Within DFT (r2SCAN), the (101) surface of Cs3W2Si2N8 in P-4m2 is found to have a surface energy σ of 0.85 J m⁻².
The (112) facet of GeRu₄SnTa₂ in P4/mmm (slab: large) was studied in RPBE, where its ΔE_C (RPBE) equals 2.21 eV, its ΔE_O (RPBE) equals -0.79 eV and its RPBE adsorption energy difference E_ads(C) − E_ads(O) equals 3.00 eV.
Co₃Ni₃Ti₂ in Pmmm was studied in DFT (r2SCAN), where its cell volume per atom equals 11.4 Å^3/atom.
The (101) facet of Ba₂S₃Zn in Pnma was studied in DFT (r2SCAN), where its surface energy σ equals 0.55 J m⁻².
Within r2SCANh, Mg3V2O5 in C2/m is found to have a formation energy per atom of -2.80 eV per atom.
CoNiPt in P2/m was studied in DFT (r2SCAN), where its D_calc equals 13.81 g/cm3, its E_compound − E_competing phases equals 56 meV atom⁻¹, its cohesive energy per atom equals 5.06 eV per atom and its electronic density of states at the Fermi level N(E_F) equals 0.82 per eV per atom.
NaHf2Ta2Al13Si in P4/nmm was studied in DFT (r2SCAN), where its G-modulus equals 83 GPa and its tensile modulus equals 195 GPa.
Within r2SCAN+D4, Hf₅Te₄Ti in Cmmm is found to have a calculated E_g of 0.00 eV.
Within DFT (r2SCAN), Heusler Co2NbAl in Fm-3m is found to have a D_calc of 7.56 g/cm3, an E_compound − E_competing phases of -123 meV atom⁻¹, a cohesive energy per atom of 5.31 eV per atom and an electronic density of states at the Fermi level N(E_F) of 0.20 per eV per atom.
Within r2SCAN+rVV10, B₅N₃O₃ in P-62m (remark: no self-trapped carrier was found) is found to have an energy gain upon hole self-trapping of 0.00 eV.
Within r2SCAN+rVV10, the (11-20) facet of HgTe in P3₂21 is found to have a surface energy σ of 0.35 J m⁻².
The (332) surface of Li2FeAlO4 in C2221 was studied in DFT (r2SCAN) (remark: may be polar), where its surface energy σ equals 1.42 J m⁻².
Sb₄SiTe₇ in P-3m1 was studied in r2SCAN+D4, where its formation energy per atom equals -0.06 eV per atom.
KO₁₂V₃Zr₂ in R-3c was studied in hybrid DFT (HSE06), where its calculated E_g equals 4.36 eV.
CuSiZr in Pnma was studied in DFT (r2SCAN), where its formation energy per atom equals -0.71 eV per atom.
Cd₃Ti in P-6m2 was studied in r2SCAN+rVV10, where its formation energy per atom equals 0.01 eV per atom.
Within r2SCAN+rVV10, BaPtSe2 in Cmcm is found to have a cell volume per atom of 28.1 Å^3/atom.
GaHf₂O₈Ta in Imm2 was studied in hybrid DFT (HSE06), where its calculated direct band gap equals 4.48 eV and its calculated E_gap with SO coupling equals 4.47 eV.
Within DFT (r2SCAN), the (100) facet of CoSb₂Ti₅ in I4/mcm is found to have a workfunction of 4.01 eV.
Within DFT (r2SCAN), Bi₂O₇Pt₂ in Fd-3m is found to have a D_calc of 10.78 g/cm3, an E_compound − E_competing phases of 10 meV atom⁻¹ and a cohesive energy per atom of 4.21 eV per atom.
Within hybrid DFT (HSE06), HfPt₃Sb₂Sc₂Sn in P-4m2 is found to have a calculated E_g of 0.99 eV.
Within r2SCAN+rVV10, Mg₂SSe₇Sn₃ in P2₁3 is found to have an incompressibility of 48 GPa.
Within r2SCAN+rVV10, the (010) surface of K2PbSnCl6 in P21/c is found to have a surface energy σ of 0.21 J m⁻².
Al₂In₂Pd₇Pt in Pm was studied in r2SCAN+rVV10, where its G-modulus equals 50 GPa and its tensile modulus equals 137 GPa.
rocksaline MgN₂W was studied in hybrid DFT (HSE06), where its cell volume per atom equals 9.6 Å^3/atom.
AlPt₆Sn₅ in P-62m was studied in DFT (r2SCAN), where its incompressibility equals 146 GPa.
The (111) surface of NiRhAl2 in Fm-3m (no spin) was studied in DFT (PBEsol), where its workfunction equals 4.50 eV.
Hf₃Mo₉N₁₆ in P2/m was studied in DFT (r2SCAN), where its calculated E_g equals 0.00 eV.
Within DFT (r2SCAN), Au₃K₂Te₃ in Fdd2 is found to have a net spin moment of 0.00 μ_B/atom.
AgF₂HI₂K₂ in C222₁ was studied in r2SCAN+rVV10, where its formation energy per atom equals -1.69 eV per atom.
Within DFT (r2SCAN), the (001) facet of AcBaNO₃Si in Pnma is found to have a surface energy σ of 0.71 J m⁻².
Ca3WO6 in R3 was studied in DFT (r2SCAN), where its formation energy per atom equals -3.04 eV per atom. Experimentally, Ca3WO6 (P21/c) has a formation enthalpy of -2930.5 kJ/mol (298 K).